DFT results

When GeTeSe4 in #65 (under 1.5 GPa pressure) is calculated with DFT-PBEsol, the lattice parameter a is 8.820 Å, the cell parameter along the b axis is 9.046 Å, the c-axis lattice parameter is 3.858 Å, the D_calc is 5.569 g/cm^3, the mean NN distance is 2.587 Å and the distance from germanium to the closest atom in its first coordination shell is 2.538 Å.

When IrPtCoAl3 in P4mm is calculated with MACE-MPA-0 (machine-learned potential) (remark: doubtful: it relaxed to a cell whose proportions differ from the given one's by over 8%), the lowest q = 0 optical phonon frequency ν_opt (minus sign if imaginary) is 66.51 cm⁻¹.

When NbP in I41md (+1.6% biaxial strain in the (001) plane) is calculated with DFT (r2SCAN), the mean atomic volume is 16.4 Å^3/atom.

We ran PET-OMat-S (machine-learned potential) on Ir2Pt2GeSi3 in Pm (+2% biaxial strain in the (001) plane) and found that its mean atomic volume is 15.6 Å^3/atom.

When InGaSn2O6 in R3 is calculated with DFT-PBE, the E_f is -1.44 eV/atom.

When ThNiPb intermetallic in #189 is calculated with DFT (r2SCAN), the mean atomic volume is 22.7 Å^3/atom.

When MoSSe in #187 (+1.2% (0001) biaxial strain) is calculated with PBE+D3(BJ), the (0001) out-of-plane strain is -0.437 %.

When hafnium zirconium niobium oxide (HfZrNb2O8) in #6 is calculated with SevenNet-l3i5 (machine-learned potential) (remark: doubtful: it relaxed to a cell whose proportions differ from the given one's by over 8%), the shear modulus (VRH average) is 43.67 GPa, the isotropic Young's modulus in the Voigt–Reuss–Hill (VRH) scheme is 115.2 GPa, the Voigt-Reuss-Hill Poisson ratio ν_VRH is 0.319, the longitudinal wave speed cL in a polycrystal is 4.912 km/s, the isotropic aggregate VS is 2.530 km/s and the θD from the mean sound velocity is 370.1 K.

We ran DFT (r2SCAN) on barium titanium tin oxide (Ba2TiSnO6) in #123 (ε = +2.4% along [001], all other strain components zero) and found that its strain-induced change in total energy is 6.099 meV per atom and its uniaxial tensile stress (negative in compression) is 6.304 GPa.

We ran PET-OMat-S (machine-learned potential) on ScZnGe in P-62m and found that its E_f is -0.54 eV/atom.

When W2Co2CS in #31 (under uniaxial strain of +1% in the [010] direction) is calculated with PW91, the electronic density of states near the Fermi level (within about 0.4 eV) is 0.617 states/eV per atom.

When ZnAg7 intermetallic in #25 is calculated with MACE-MPA-0 (machine-learned potential), the mean atomic volume is 17.6 Å^3/atom.